{"formula": "supported 4-atom Al cluster on adsorbate-free C54-TiSi₂(001)", "case": "lowest form found, unreacted with the surface", "xc": "RPBE", "remark": "the same calculation in r2SCAN+rVV10 missed its lab check; rests on an intact structure that is metastable against reacting with the surface; the thin slab distorts; the surface is metastable, as it has a lower form", "binding energy per atom against isolated adatoms (positive if bound) [eV]": 0.39, "energy to detach one atom as an isolated adatom [eV]": 0.43}